First-principles data

Compound & Space group & Functional & Density [g/cm³] \\
\hline
Bi$_2$ICl & #12 & r2SCAN+D3 & 6.55 \\